Computed values

LiMgPt4 (P-6) | PW91 | density of states within about 0.2 eV of the Fermi energy: 0.457 states/eV per atom
C4 Ge1 Pb2 Si3 (P3m1, no. 156), ε_biax = +1.5% in the (0001) plane, all other strains zero | rev-vdW-DF2 | density of states within about 0.2 eV of the Fermi energy: 0.164 states/eV per atom | elastic strain energy: 6.678 meV per atom | mean in-plane stress σ∥ (positive = tensile): 4.641 GPa
Si4GeSn3 (P2), +0.75% shear strain between [001] and [010] | TPSS | density of states within about 0.2 eV of the Fermi energy: 0.029 states/eV per atom | elastic strain energy: 0.207 meV per atom | shear stress: 0.343 GPa
V1 W1 Zr1 (Imma, no. 74) | PW91 | density of states within about 0.2 eV of the Fermi energy: 1.178 states/eV per atom
Au1 Nb6 Pt1 (Pm-3, no. 200), (001) biaxial strain, ε = -1.6% | r²SCAN | density of states within about 0.2 eV of the Fermi energy: 1.133 states/eV per atom | elastic strain energy: 13.46 meV per atom | mean in-plane stress σ∥ (positive = tensile): -7.585 GPa
D022 niobium trialuminide | GGA-PBE | density of states within about 0.2 eV of the Fermi energy: 0.136 states/eV per atom | ħω_p (directional average): 1.610 eV | basal-plane Drude plasma energy ħω_p: 1.559 eV | ωp ∥ c: 1.707 eV | direction-averaged resistivity scaling figure of merit (ρ0λ): 72.61 10⁻¹⁶ Ω m² | basal-plane ρλ: 79.31 10⁻¹⁶ Ω m²
Ag1 Al1 Co1 (I4mm, no. 107), under uniaxial strain of -0.8% in the [001] direction | RPBE (remark: doubtful) | density of states within about 0.2 eV of the Fermi energy: 0.484 states/eV per atom
Nb3 W3 Zn4 (Amm2, no. 38), ε_biax = -3.6% in the (010) plane, all other strains zero | GGA-PBE | density of states within about 0.2 eV of the Fermi energy: 0.393 states/eV per atom | elastic strain energy: 66.14 meV per atom | mean in-plane stress σ∥ (positive = tensile): -19.93 GPa